formula, symmetry, case, method, remark, result
Au3Se2, #99, -, DFT-PBE, -, volume 22 Å³ per atom
MgSn3O4, #99, at 6 GPa, PBE+D3(BJ), -, change in volume -13.09 %
Nb5Al2C3, #166, +2.25% biaxial strain in the (0001) plane, SCAN, -, "density of states within about 0.2 eV of the Fermi level 0.351 states/eV per atom; mean in-plane stress, positive in tension 7.395 GPa"
Co3PtGeSi3, #146, -0.75% biaxial strain in the (11-20) plane, DFT-PBE, -, lattice constant c 8.033 Å; density 9.065 g/cm³; mean distance to the nearest neighbour 2.375 Å; shortest distance from Si to its first shell of neighbours 2.354 Å; longest distance from Si to its first shell of neighbours 3.015 Å; strain normal to the (11-20) plane 0.770 %
fluorite-type AuIn2, -, -, DFT-PBEsol, without LO-TO splitting, highest zone-center phonon frequency 133 cm⁻¹
InAlPAs, Pmm2, "+1% uniaxial strain along [001], other dimensions held", DFT-PBEsol, -, "energy relative to the unstrained cell 0.711 meV/atom; uniaxial stress, positive in tension 0.974 GPa"
Al3B3N5P, P3m1, -, TPSS, -, mean electron effective mass 0.12 electron masses
MnBi2S4, -, "atomically thin sheet, +1% biaxial strain in its plane", DFT-HSE06, -, electron affinity 4.5 eV
SnGe5N8, #6, -, DFT-PBEsol, doubtful, hole mass (harmonic mean over directions) 4.344 m_e
Te2MoO9, #123, on the lattice of W2MoO9, revPBE, -, density of states within about 0.4 eV of the Fermi level 0.190 states/eV per atom
KLiTa2O6, #5, -1% biaxial strain in the (010) plane, SevenNet-0 (machine-learned potential), -, volume 14 Å³ per atom
Li2TiO3, #15, -2.4% biaxial strain in the (001) plane, optB88-vdW, doubtful, hole mass (harmonic mean over directions) 1.283 m_e